Calculated properties

Crystal & Symmetry & Functional & Net magnetic moment [μB per atom] \\
\hline
tetragonal Al$_{2}$ZnIr & P4/mmm & r2SCAN+rVV10 & 0.00 \\
calciotantite (Ta$_{4}$CaO$_{11}$) & - & r2SCAN meta-GGA & 0.00 \\